First-principles data

Q: What does PBEsol on HSE06 geometries give for Cu on Zn's site next to Na on Zn's site in wurtzite ZnO (P63mc) (charge -1, spin 1/2, about Cs symmetry, nucleus: Cu with 4 O at 1.86 to 2.00 Å, part of the defect and with the most spin) (remark: not checked against measurements)?
A: The copper-63 quadrupolar coupling constant is 82.9 MHz.

Q: What does DD-PBE0 on HSE06 geometries give for Cu on La's site in hexagonal La2O3 (P-3m1) (charge -1, spin 1/2, about Cs symmetry, nucleus: Cu with 4 O at 1.93 to 2.12 Å and 2 La at 3.20 Å, part of the defect and with the most spin) (remark: not checked against measurements)?
A: The copper-63 quadrupolar coupling constant is 40.0 MHz.

Q: What does PBEsol on HSE06 geometries give for the Cu$_\text{Hf}$ defect in zircon-type hafnium silicate (charge -2, spin 1/2, about C2v symmetry, nucleus: Cu with 4 O at 2.06 to 2.11 Å, part of the defect and with the most spin) (remark: not checked against measurements)?
A: The copper-63 quadrupolar coupling constant is 110 MHz.

Q: What does HSE06 give for Cu$_\text{i}$–Sn$_\text{Hf}$ in monoclinic hafnium oxide (#14) (charge +2, spin 1/2, about C1 symmetry, nucleus: Cu with 4 O at 1.90 to 1.93 Å, 1 Sn at 2.53 Å and 1 Hf at 2.56 Å, part of the defect and with the most spin) (remark: not checked against measurements)?
A: The copper-63 quadrupolar coupling constant is 23.1 MHz and the quadrupolar asymmetry parameter η$_Q$ is 0.11.

Task: estimate the PBEsol on HSE06 geometries result for Cu$_\text{i}$–Ca$_\text{Al}$ in alpha-alumina (charge -1, spin 1/2, about C3 symmetry, nucleus: Cu with 6 O at 2.10 to 2.24 Å and 1 Al at 2.14 Å, part of the defect, 2.14 Å from the atom with the most spin) (remark: not checked against measurements; this charge is never the stable one).
Answer: copper-63 quadrupolar coupling constant -25.0 MHz